Simulation summary

## TiCrO3 in R3c
PBEsol results
total magnetic moment per atom: 0.4 μB/atom

## TaFeO2Se2 in P2/m
AM05 results
total magnetic moment per atom: 0.0 μB/atom

## Fe2ScLiO4 in P4/mmm, under an applied pressure of 4 GPa
PBE results
total magnetic moment per atom: 0.7 μB/atom

## MnCs4As2Cl12 in R-3m, +1.5% axial strain in the [1-100] direction
PBEsol results
total magnetic moment per atom: 0.3 μB/atom

## FeCuSeTe in Pmm2
LDA results
total magnetic moment per atom: 0.7 μB/atom

## RuTiBa2O6 in P4/mmm
PBE results
remark: doubtful
total magnetic moment per atom: 0.1 μB/atom

## Ru2Mg in Fd-3m
PBEsol results
total magnetic moment per atom: 0.3 μB/atom

## VTiO4 in Cmmm, +1.5% axial strain in the [001] direction
PBE results
total magnetic moment per atom: 0.2 μB/atom

## PdCo2Fe in P4mm
PBE results
total magnetic moment per atom: 1.7 μB/atom

## MnPBr in Pca2_1, alternating spin-up and spin-down (001) planes
PBE results
total magnetic moment per atom: 0.0 μB/atom

## V2SSe3 in P3m1
PBE results
total magnetic moment per atom: 0.3 μB/atom

## AlCo2Cr in Fm-3m
PBE results
total magnetic moment per atom: 0.8 μB/atom
measured: saturation moment per atom = 0.388 μB (at 4.2 or 5 K)